DFT results

| formula | symmetry | system | functional | remark | result |
|---|---|---|---|---|---|
| BaLa2MnS5 | I4/mcm | no spin | HSE06 | - | calculated Eg 0.00 eV |
| V2AlN | P63/mmc | - | r2SCAN | - | mass per unit volume 5.168 g/cm3; average nearest-neighbor distance ⟨dNN⟩ 2.172 Å; lattice parameter a 2.838 Å; c-axis lattice parameter 13.17 Å; average distance from the V site to its 3 nearest neighbors 1.994 Å |
| Co5Pd3 | R3m | - | r2SCAN+rVV10 | - | magnetic moment 1.35 μB per atom |
| YP | Pm-3m | - | MS2 | - | average DOS within approximately ±0.2 eV of the Fermi level 0.368 states/eV per atom |
| BiNi2GaO6 | R3 | - | HSEsol | - | atomic volume 10.3 Å3/atom |
| InAlPAs | Pmm2 | at 3 GPa | PBEsol | - | min. optical phonon freq. at Γ (imag. as negative) 69.26 cm^-1 |
| AlGaO3 | C2/c | - | PBEsol | - | atomic volume 9.8 Å3/atom |
| LaNi2In | Amm2 | - | SevenNet-l3i5 (machine-learned potential) | - | enthalpy of formation -0.36 eV atom⁻¹ |
| Mg2Cd6S5Se3 | P3m1 | - | PBEsol | - | enthalpy of formation -0.78 eV atom⁻¹ |
| YOs3B2 | P6/mmm | - | BEEF-vdW | - | average DOS within approximately ±0.2 eV of the Fermi level 0.570 states/eV per atom |
| MgCdS2 | P3m1 | +2% biaxial strain in the (10-10) plane | LDA | - | atomic volume 23.3 Å3/atom |
| In6PAs5 | C222 | +3% biaxial strain in the (100) plane | SOGGA11 | - | strain-induced change in total energy 7.375 meV atom⁻¹; half-trace of the in-plane stress tensor (compression negative) 1.412 GPa |
| NiAg | Pmma | - | optB88-vdW | - | average DOS within approximately ±0.2 eV of the Fermi level 1.299 states/eV per atom; mean Fermi velocity ⟨vF⟩ 2.193 10⁵ m/s; spin polarization around the Fermi energy -45.23 %; largest on-site spin moment 0.226 Bohr magnetons |
| MnBiO3 | Pm-3m | - | WC | doubtful: it includes the strain energy of another functional's geometry | enthalpy of formation -1.38 eV atom⁻¹ |
| Ga4C2SSe | I-4 | - | PET-OMat-S+D3(BJ) (machine-learned potential) | without LO-TO splitting | highest optical phonon frequency at Γ 691 cm^-1 |
| K2Sc2Bi2S | I4/mmm | - | rVV10 | - | average DOS within approximately ±0.2 eV of the Fermi level 0.222 states/eV per atom |